Q: What does AM05 give for Ba<sub>2</sub>F<sub>3</sub>N<sub>3</sub>Ru<sub>2</sub> [#42]?
A: The density of states within about 0.2 eV of the Fermi energy is 0.186 states/eV per atom.

Q: What does RPBE give for CuSSeV [#25]?
A: The density of states within about 0.2 eV of the Fermi energy is 0.359 states/eV per atom, the mean Fermi speed is 2.686 10⁵ m/s, the spin polarisation near the Fermi level is 99.98 % and the largest on-site spin moment is 1.858 μB.

Task: estimate the WC result for NaCl-type lutetium monosulfide.
Answer: density of states within about 0.2 eV of the Fermi energy 0.428 states/eV per atom and mean Fermi speed 9.089 10⁵ m/s

Q: What does WC give for N<sub>2</sub>NbV [#25]?
A: The density of states within about 0.2 eV of the Fermi energy is 0.135 states/eV per atom.

Task: estimate the PBE result for MoTaW [#42] (+1.5% biaxial strain parallel to (001)).
Answer: density of states within about 0.2 eV of the Fermi energy 0.501 states/eV per atom, mean Fermi speed 7.194 10⁵ m/s, energy difference ΔE with respect to the unstrained lattice 8.788 meV atom⁻¹ and average in-plane stress (tensile positive) 5.563 GPa

Task: estimate the LDA result for FPTa [#156] (+2% uniaxial deformation along [1-100], cell otherwise fixed).
Answer: density of states within about 0.2 eV of the Fermi energy 0.652 states/eV per atom, mean Fermi speed 3.749 10⁵ m/s, energy difference ΔE with respect to the unstrained lattice 3.558 meV atom⁻¹ and uniaxial tensile stress (negative in compression) 3.477 GPa

Q: What does PBE give for C<sub>4</sub>NbTa<sub>3</sub> [#65] (-3% uniaxial deformation along [010], cell otherwise fixed)?
A: The density of states within about 0.2 eV of the Fermi energy is 0.327 states/eV per atom, the energy difference ΔE with respect to the unstrained lattice is 25.80 meV atom⁻¹ and the uniaxial tensile stress (negative in compression) is -26.00 GPa.

Task: estimate the r2SCAN result for Ge<sub>2</sub>Hf<sub>2</sub>OTe [#99].
Answer: density of states within about 0.2 eV of the Fermi energy 0.128 states/eV per atom